Calculated properties

NaBiF2Br2 in P4mm, +2% biaxial strain in the (001) plane by DFT-PBEsol (remark: without LO-TO splitting) => highest optical phonon frequency at Γ 281 1/cm
LiPd2Pb in Fm-3m, on the lattice of LiPd2Ge by DFT-PBEsol => DOS within ~0.2 eV of EF 0.349 states/eV per atom, mean Fermi velocity ⟨vF⟩ 9.273 10⁵ m/s, C11 259.8 GPa, C12 274.7 GPa, C44 73.27 GPa
titanium orthosilicate in F222 by DFT-r2SCAN => calculated E_gap 4.12 eV
ZnGeCl6, 2D sheet by DFT-r2SCAN (remark: doubtful) => direction-averaged hole mass mh (harmonic mean) 1.983 m_0